First-principles data

1. Sc4PdPt2 (space group R-3m): DFT-r2SCAN nearest neighbours (Sc–Pt) 2.76 Å, nearest neighbours (Sc–Pd) 2.84 Å
2. BaPd2PtAs2 (space group I4/mmm): DFT-r2SCAN unscreened plasma energy of free electrons 4.57 eV, least unscreened plasma energy over polarisations 3.67 eV, lowest plasmon 10.54 eV, sunlight absorbed by an opaque piece 52 %, daylight through a 10 nm film 50 %, width of hyperbolic range 0.00 eV
3. C6H28As4N2O20Zn4 (space group P-1): r²SCAN+rVV10 mean electron effective mass 0.66 electron masses
4. SrCaYBiO6 (space group P-1): DFT-r2SCAN elastic constant (C24) 2.4 GPa, elastic constant (C25) 5.8 GPa, elastic constant (C26) 2.9 GPa, elastic constant (C34) 3.2 GPa, elastic constant (C35) -6.7 GPa, elastic constant (C36) 2.2 GPa
5. CrSbS2 (space group R-3m): DFT-r2SCAN reflectance (450 nm) 44 %, reflectance (550 nm) 41 %, reflectance (633 nm) 41 %, reflectance (650 nm) 41 %
6. hexagonal LiBH4 (space group P6_3mc): DFT-r2SCAN formation energy -0.3 eV per atom [lab value: LiBH4 (Pnma): formation enthalpy -45.6 kcal/mol (298 K)]
7. Sc2Zr3TaN6 (space group C2/m): DFT-r2SCAN permittivity at 633 nm (ε1) -12, permittivity at 633 nm (ε2) 2.4
8. BaFeF5 (space group C2/c): r²SCAN+U Neel temperature 21 K, mean field temperature 121 K, Curie Weiss temperature -123 K, magnon bandwidth 12 meV, fastest magnon speed 7.1 km/s, slowest magnon speed 0.92 km/s [lab value: BaFeF5 (phase not stated): Curie-Weiss temperature -78 K (magnetic susceptibility); BaFeF5 (tetragonal, I4): Néel temperature 35 K (magnetometry)]
9. Hf3Cu4Si2 (space group P-62m): DFT-r2SCAN resistivity times mean free path along worst axis 27.6 ×10⁻¹⁶ Ω m²
10. ordered TiSe0.5S1.5 (space group Pm): r²SCAN+rVV10 plasma frequency 0.65 eV, rms Fermi velocity 2.64 ×10⁵ m/s, resistivity times mean free path 349 ×10⁻¹⁶ Ω m², lowest plasma frequency 0.25 eV, highest plasma frequency 0.83 eV, resistivity times mean free path along best axis 249 ×10⁻¹⁶ Ω m²
11. RbK2Au3P2 (space group R-3m): r²SCAN+rVV10 field gradient Vzz (Rb) -3.80 ×10²¹ V/m², field gradient's asymmetry (Rb) 0.00, quadrupole coupling size (Rb) 12.3 MHz, highest NQR line (Rb) 6.13 MHz, field gradient Vzz (K) 0.23 ×10²¹ V/m², field gradient's asymmetry (K) 0.00
12. YRh2Sb2 (space group P4/nmm): DFT-r2SCAN volume 21 Å³ per atom
13. KHf(CO3)(PO4) (space group P2_1): DFT-r2SCAN electron mass (along b) 2.7 m_e, electron mass (along a) 7.3 m_e
14. MgPtAu2 (space group I-4m2): DFT-r2SCAN colour CIELAB (L*) 81, colour CIELAB (a*) 2, colour CIELAB (b*) 6, colour CIELAB (C*) 6
15. Ba2AuZn3 (space group Fmmm): DFT-r2SCAN mean Bader charge (Ba) 1.21 e, mean Bader charge (Au) -1.17 e, mean Bader charge (Zn) -0.42 e
16. Mg8Ir2Ag (space group C2/m), 193Ir Mössbauer spectroscopy: DFT-r2SCAN isomer shift against Ir metal (Ir) 0.53 mm/s
17. PdPt2Bi2 (space group R-3m): DFT-r2SCAN states at the Fermi level per eV per atom of its element (Pd 4d) 0.21, states at the Fermi level per eV per atom of its element (Pt 5d) 0.26, states at the Fermi level per eV per atom of its element (Bi 6s) 0.040, states at the Fermi level per eV per atom of its element (Bi 6p) 0.43
18. Zn3Mn3O8 (space group C2/m): DFT-HSE06 computed least direct gap 1.89 eV
19. Ni4Rh (space group I4/mmm): DFT-r2SCAN states at the Fermi level per eV per atom of its element (Ni 3d) 1.08, states at the Fermi level per eV per atom of its element (Rh 4d) 0.82
20. Pb4Sn2Sb2O13 (space group Imm2): DFT-r2SCAN field gradient Vzz (Sn) -6.28 ×10²¹ V/m², field gradient's asymmetry (Sn) 0.26, field gradient Vzz (Sb) 7.04 ×10²¹ V/m², field gradient's asymmetry (Sb) 0.05, quadrupole coupling size (Sb) 92.5 MHz, highest NQR line (Sb) 27.7 MHz
21. MgGa5 (space group Cm): DFT-r2SCAN permittivity at 633 nm (ε1) -50, permittivity at 633 nm (ε2) 27
22. TiCrB2 (space group Amm2): DFT-r2SCAN states at the Fermi level per eV per atom of its element (Ti 3d) 0.16, states at the Fermi level per eV per atom of its element (Cr 3d) 0.45, states at the Fermi level per eV per atom of its element (B 2p) 0.022
23. PdSe6Br2 (space group P-1): r²SCAN+rVV10 elastic constant (C24) -5.9 GPa, elastic constant (C25) -3.1 GPa, elastic constant (C26) 3.6 GPa, elastic constant (C34) -14.1 GPa, elastic constant (C35) -7.8 GPa, elastic constant (C36) -0.1 GPa
24. Na3YbBr6 (space group C2): r²SCAN+rVV10 nearest neighbours (Yb–Br) 2.76 Å, nearest neighbours (Na–Br) 2.91 Å